DFT results

formula; case; functional; remark; transition level above valence band of Si0.75Ge0.25 (0/-1) [eV]
interstitial H near the SiO₂/Si₀.₇₅Ge₀.₂₅(110) interface, with the Si₀.₇₅Ge₀.₂₅ strained to Si; site in a-SiO₂ at 5.2 Å from interface no. 2, bound to 1 O in the +1 state and to 1 Si in the -1 state; r2SCAN; "one site in one model; a metastable level in HSE06; the same calculation in HSE06 missed its lab check"; 0.12